Simulation summary

tetragonal Ba2Sc2MnO6 (I4/mmm, No. 139) | PBEsol | largest single-site spin moment (m_max): 3.261 Bohr magnetons
rhombohedral ordered In2S1.5Se1.5 (R32, No. 155), -3.6% biaxial strain in (10-10), no Poisson relaxation | r2SCANh (remark: doubtful: the step to a band edge, which was taken from another method's bands, may not hold here) | computed VBM–CBM gap: 0.9 eV
cubic ZrSiO4 (F-43m, No. 216) | B3LYP | computed VBM–CBM gap: 6.7 eV [observed: ZrSiO4 (amorphous): band gap 6.0 eV]
cubic Mn3GaN (Pm-3m, No. 221) | PBE | N(E) within ~0.2 eV of EF: 0.702 states/eV per atom | spin polarization near EF: -29.71 % | largest single-site spin moment (m_max): 0.889 Bohr magnetons [observed: ordered moment 2.34 μB (cubic, for Mn, 4.2 K)]